compound, functional, V_BR [V], critical electric field [MV/cm], field strength for an electron impact ionisation rate of 10⁴ per cm [MV/cm], drift velocity of electrons at the breakdown electric field [10⁷ cm/s]
6-micrometer layer of the 2H polytype of SiC with 1 × 10¹⁶ dopant atoms/cm³, VASP (PBE), 689, 1.68, 1.77, 1.17